Crystal & Symmetry & Case & Theory & Remark & Result & lab value \\
\hline
PdAu$_{3}$Al & No. 12 & - & EAM (force field) & - & bulk modulus K 145 GPa & - \\
BaCo$_{2}$N$_{2}$ & - & (101)-oriented film, film thickness ~8 Å, plane indexed on the ordered lattice, Zn replacing the outermost Co atoms & WC & - & WF 2.51 eV & - \\
LaCoPO & P4/nmm & (100) surface, 9.7 Å film & vdW-DF-C09 & - & magnetic moment 0.00 Bohr magnetons per atom & - \\
Ca2PbSnO6 & - & (010) film, about 12 Å thick (on the ordered crystal's own axes) & r2SCAN & - & electron affinity χ 5.10 eV & - \\
SrIr$_{2}$CuGa$_{4}$ & No. 166 & - & PET-OMat-S (machine-learned potential) & without LO-TO splitting & highest optical phonon frequency at Γ 194 cm-1 & - \\
La$_{3}$Al$_{3}$Ga & No. 44 & - & PBEsol & - & N(E) within ~0.4 eV of E$_{F}$ 1.015 states/eV per atom; G$_{Hill}$ 19.99 GPa; Young's modulus (Voigt–Reuss–Hill average) 53.07 GPa; maximum phonon frequency at Γ (simulation cell) 359.6 cm-1; enthalpy of mixing ΔH$_{mix}$ from the Immm end members La$_{3}$Ga$_{4}$ and La$_{3}$Al$_{4}$ -2.697 meV per atom; Poisson's ratio (Voigt–Reuss–Hill average) 0.328 & - \\
Ag$_{9}$Zn$_{2}$Al & No. 123 & neutral Ag vacancy (V$_{Ag}$) (site 3 of 4), 24-atom host supercell & r2SCAN & - & mean outward displacement of first-shell atoms from the defect site -0.051 Å; maximum atomic displacement in the host lattice 0.084 Å & - \\
Sr$_{2}$PdAl(11$\bar{2}$0) & No. 160 & 13.1 Å thick layer & HSE06 & - & N(E) within ~0.2 eV of E$_{F}$ 0.676 states/eV per atom & - \\
MnFe$_{2}$Ni$_{3}$ & No. 129 & - & MEAM (force field) & - & volume 11.6 Å^3/atom & - \\
SrAu$_{6}$Ge(11$\bar{2}$0) & No. 166 & 17.1 Å thick layer & r2SCAN & - & surface formation energy 0.81 J m-2 & - \\
Sn$_{4}$S$_{3}$Se$_{4}$Te & No. 6 & neutral S vacancy (V$_{S}$) (site 1 of 3), 24-atom supercell, referenced to the pure elements & r2SCAN & doubtful: it includes the strain energy of another functional's geometry & energy of formation 1.48 eV & - \\
CaZnO$_{2}$(001) & No. 62 & 16.0 Å thick layer & HISS & - & electron affinity χ 3.59 eV & - \\
MnFeS$_{3}$(010) & No. 11 & 11.3 Å thick layer & HSE06 & doubtful & WF 5.44 eV & - \\
TiRhCu(110) & No. 107 & 4.4 Å thick layer & HSE03 & doubtful: it includes the strain energy of another functional's geometry & surface formation energy 1.89 J m-2 & - \\
Sr2OTe & Cmcm & - & HSE06 & - & a 4.260 Å; cell parameter along the b axis 14.81 Å; lattice constant c 7.247 Å; mass per unit volume 4.631 g/cm^3; average nearest-neighbor distance ⟨d$_{NN}$⟩ 2.660 Å; mean separation ⟨d⟩ between tellurium and its 17 closest neighbors 3.849 Å & - \\
CeSn & P63/mmc & (10-10) surface, 11.3 Å film & PBEsol & - & WF 2.58 eV & - \\
In$_{6}$Ga$_{4}$As$_{5}$P$_{3}$Sb$_{2}$ & No. 8 & - & LDA & doubtful: it includes the strain energy of another functional's geometry & formation energy -0.17 eV atom⁻¹ & - \\
In$_{5}$P$_{2}$AsSb$_{2}$ & No. 22 & - & r2SCAN & - & a 6.208 Å; cell parameter along the b axis 6.209 Å; lattice constant c 30.98 Å & - \\
Ge2Si & I41/amd & (101) surface, 3.9 Å film, hydrogen-capped & r2SCAN & - & nucleus-to-nucleus film thickness excluding hydrogen atoms 2.812 Å; minimum interatomic distance excluding H atoms 2.377 Å & - \\
Sc4MoAl3 & I4/mmm & - & r2SCAN & - & a 4.768 Å; lattice constant c 13.43 Å & - \\
RaMnSbF(101) & No. 129 & 8.2 Å thick layer & PBEsol & not the ground state & WF 2.11 eV & - \\
ZrSnS$_{4}$(110) & No. 74 & 7.7 Å thick layer & HSE03 & - & electron affinity χ 5.11 eV & - \\
La2Sn2O7 & Fd-3m & Lu substituting for La, 1 in 8 & HSE06 & - & computed max. energy gap near E$_{F}$ 4.469 eV; computed gap between the highest occupied and lowest unoccupied levels 4.469 eV & undoped La2Sn2O7 (cubic, Fd-3m): optical gap 3.93 eV (hydrothermal powder, 13 nm crystallites, from absorption edge, UV-vis diffuse reflectance) \\
Al$_{3}$GaSb$_{3}$As & No. 160 & - & LDA & - & conduction-band effective mass 0.12 m₀ & - \\